Simulation summary

## a free-standing (111) film of 3 cation layers cut from polar orthorhombic (Pca21) ZrO2, polar axis c, with 4 H2O taken up on each face per 46 Å² cell
one-shot HSE06 on r²SCAN+rVV10 orbitals and geometries results
remark: not checked against measurements; some molecules are loosely bound and turn easily; sensitive to the arrangement of H; the k-mesh can miss a band edge
ionisation energy (polarization's positive face): 6.05 eV
ionisation energy (polarization's negative face): 6.55 eV
electron affinity (polarization's positive face): 0.84 eV
electron affinity (polarization's negative face): 1.34 eV
computed band gap (counting any surface states): 5.21 eV

## free-standing (001) slab of monoclinic (P21/c) HfO2 with 6 cation layers, before adsorption
r²SCAN+rVV10 results
remark: not checked against measurements; the k-mesh can miss a band edge
ionisation energy (mean of both faces): 7.40 eV
electron affinity (mean of both faces): 3.22 eV
computed band gap (counting any surface states): 4.18 eV